Q: What does r2SCAN+SOC give for cesium phosphate [Pnma]?
A: The SOC-induced valence-band spin splitting is 0.00 meV, the coefficient α of the SOC-induced valence-band spin splitting is 0.00 eV Å, the spin splitting of the conduction band is 0.00 meV and the spin-splitting coefficient αCB is 0.00 eV Å.

Q: What does r2SCAN+SOC give for Tl2Sr(TeO3)2 [C2/m]?
A: The SOC-induced valence-band spin splitting is 0.00 meV, the coefficient α of the SOC-induced valence-band spin splitting is 0.00 eV Å, the spin splitting of the conduction band is 0.00 meV and the spin-splitting coefficient αCB is 0.00 eV Å.

Q: What does r2SCAN+SOC give for Na5Y4Si4O16F [I-4]?
A: The SOC-induced valence-band spin splitting is 0.00 meV and the spin splitting of the conduction band is 0.00 meV.

Task: estimate the r2SCAN+SOC result for Ba2Ca2Sb2S [I4/mmm].
Answer: SOC-induced valence-band spin splitting 0.00 meV, coefficient α of the SOC-induced valence-band spin splitting 0.00 eV Å, spin splitting of the conduction band 0.00 meV and spin-splitting coefficient αCB 0.00 eV Å

Q: What does r2SCAN+SOC give for C10H15Cl2N3Zn [P-1]?
A: The SOC-induced valence-band spin splitting is 0.00 meV, the coefficient α of the SOC-induced valence-band spin splitting is 0.00 eV Å, the spin splitting of the conduction band is 0.00 meV and the spin-splitting coefficient αCB is 0.00 eV Å.

Q: What does r2SCAN+SOC give for Rb2PoCl6 [Fm-3m]?
A: The SOC-induced valence-band spin splitting is 0.00 meV, the coefficient α of the SOC-induced valence-band spin splitting is 0.00 eV Å, the spin splitting of the conduction band is 0.00 meV and the spin-splitting coefficient αCB is 0.00 eV Å.

Q: What does r2SCAN+SOC give for Li5AgS3 [C2/c]?
A: The SOC-induced valence-band spin splitting is 0.00 meV, the coefficient α of the SOC-induced valence-band spin splitting is 0.00 eV Å, the spin splitting of the conduction band is 0.00 meV and the spin-splitting coefficient αCB is 0.00 eV Å.

Task: estimate the r2SCAN+SOC result for RuW2Se4 [P-1].
Answer: SOC-induced valence-band spin splitting 0.00 meV, coefficient α of the SOC-induced valence-band spin splitting 0.00 eV Å, spin splitting of the conduction band 0.00 meV and spin-splitting coefficient αCB 0.00 eV Å

Q: What does r2SCAN+SOC give for Ga4SnS7 [Pc]?
A: The SOC-induced valence-band spin splitting is 0.00 meV and the spin splitting of the conduction band is 0.00 meV.

Task: estimate the r2SCAN+SOC result for LuOAt [P4/nmm].
Answer: SOC-induced valence-band spin splitting 0.00 meV, coefficient α of the SOC-induced valence-band spin splitting 0.00 eV Å, spin splitting of the conduction band 0.00 meV and spin-splitting coefficient αCB 0.00 eV Å

Q: What does r2SCAN+SOC give for BSF [P21/m]?
A: The SOC-induced valence-band spin splitting is 0.00 meV, the coefficient α of the SOC-induced valence-band spin splitting is 0.00 eV Å, the spin splitting of the conduction band is 0.00 meV and the spin-splitting coefficient αCB is 0.00 eV Å.

Q: What does r2SCAN+SOC give for magnesium metaphosphate [C2/c]?
A: The SOC-induced valence-band spin splitting is 0.00 meV, the coefficient α of the SOC-induced valence-band spin splitting is 0.00 eV Å, the spin splitting of the conduction band is 0.00 meV and the spin-splitting coefficient αCB is 0.00 eV Å.

Q: What does r2SCAN+SOC give for C5H6AgClN4O6 [P-1]?
A: The SOC-induced valence-band spin splitting is 0.00 meV, the coefficient α of the SOC-induced valence-band spin splitting is 0.00 eV Å, the spin splitting of the conduction band is 0.00 meV and the spin-splitting coefficient αCB is 0.00 eV Å.

Q: What does r2SCAN+SOC give for CsAgCu2I4 [I222]?
A: The SOC-induced valence-band spin splitting is 12 meV, the coefficient α of the SOC-induced valence-band spin splitting is 0.18 eV Å and the spin splitting of the conduction band is 0.00 meV.

Task: estimate the r2SCAN+SOC result for Ba2SrB2S6 [C2/m].
Answer: SOC-induced valence-band spin splitting 0.00 meV, coefficient α of the SOC-induced valence-band spin splitting 0.00 eV Å, spin splitting of the conduction band 0.00 meV and spin-splitting coefficient αCB 0.00 eV Å

Task: estimate the r2SCAN+SOC result for Na2Li2SrBi2 [R-3m].
Answer: SOC-induced valence-band spin splitting 0.00 meV, coefficient α of the SOC-induced valence-band spin splitting 0.00 eV Å, spin splitting of the conduction band 0.00 meV and spin-splitting coefficient αCB 0.00 eV Å